{"formula": "trigonal Al3AsBP3", "sg": "P3m1, No. 156", "xc": "mTASK", "electron effective mass [m0]": 0.20}
{"formula": "monoclinic I4NbO2Ta", "sg": "Cm, No. 8", "xc": "TASK", "electron effective mass [m0]": 0.88}
{"formula": "monoclinic Cd4SSeTe3Zn", "sg": "Cm, No. 8", "xc": "hybrid DFT (HSE06)", "electron effective mass [m0]": 0.11}
{"formula": "monoclinic CdCu2S2Se2Ti", "sg": "C2, No. 5", "xc": "optB88-vdW", "electron effective mass [m0]": 0.86}
{"formula": "rhombohedral I6LaNa2Tl", "sg": "R3, No. 146", "xc": "DFT (PBEsol)", "electron effective mass [m0]": 1.95}
{"formula": "rhombohedral Cd5SSe4", "sg": "R3m, No. 160", "xc": "hybrid DFT (HSE06)", "electron effective mass [m0]": 0.12}
{"formula": "rhombohedral BiNa7O6", "sg": "R3, No. 146", "xc": "DFT (PBEsol)", "electron effective mass [m0]": 0.36}
{"formula": "rhombohedral PbSn4Te5", "sg": "R-3m, No. 166", "xc": "DFT (r2SCAN)", "remark": "doubtful", "electron effective mass [m0]": 0.13}
{"formula": "monoclinic Ca2Se5Si", "sg": "Cm, No. 8", "xc": "optB88-vdW", "electron effective mass [m0]": 0.19}
{"formula": "orthorhombic H3Na2Rb", "sg": "Immm, No. 71", "xc": "hybrid DFT (HSE06)", "electron effective mass [m0]": 0.67}
{"formula": "InGa3Al2P6", "sg": "P3m1", "xc": "DFT (LDA)", "electron effective mass [m0]": 0.18}
{"formula": "orthorhombic CsF7GaLu", "sg": "Amm2, No. 38", "xc": "DFT (r2SCAN)", "electron effective mass [m0]": 0.62}
{"formula": "monoclinic BrCl3KPdTl", "sg": "Pm, No. 6", "xc": "r2SCAN+SOC", "electron effective mass [m0]": 0.96}
{"formula": "orthorhombic AlO6Pb2Ta", "sg": "Pmm2, No. 25", "xc": "DFT (r2SCAN)", "remark": "doubtful", "electron effective mass [m0]": 0.44}
{"formula": "hexagonal Ba2CaCl6", "sg": "P-62m, No. 189", "xc": "DFT (r2SCAN)", "electron effective mass [m0]": 0.59}
{"formula": "trigonal Mg2Na2O7Si2", "sg": "P-31m, No. 162", "xc": "DFT (r2SCAN)", "electron effective mass [m0]": 0.44}
{"formula": "trigonal As3B4Ga2Sb3", "sg": "P3m1, No. 156", "xc": "vdW-DF-C09", "electron effective mass [m0]": 0.16}
{"formula": "tetragonal AgAl2LiSe4", "sg": "I-4, No. 82", "xc": "DFT (PBEsol)", "electron effective mass [m0]": 0.18}
{"formula": "tetragonal Ag2CuRbS2", "sg": "I4/mmm, No. 139", "xc": "DFT (PBEsol)", "remark": "doubtful: the gap is so narrow that the bands may be inverted", "electron effective mass [m0]": 0.19}
{"formula": "tetragonal AuKO", "sg": "I4/mmm, No. 139", "xc": "DFT (LDA)", "remark": "doubtful", "electron effective mass [m0]": 0.39}
{"formula": "tetragonal Ag2AlBS4", "sg": "I-4, No. 82", "xc": "DFT (r2SCAN)", "electron effective mass [m0]": 0.25}
{"formula": "rhombohedral H2PdSr", "sg": "R-3m, No. 166", "xc": "vdW-DF-cx", "electron effective mass [m0]": 0.25}
{"formula": "Ge3Si4C7", "sg": "R3m", "xc": "r2SCAN+rVV10+SOC", "electron effective mass [m0]": 0.43}
{"formula": "trigonal BaBi2O6", "sg": "P-31m, No. 162", "xc": "DFT (PBEsol)", "electron effective mass [m0]": 0.44}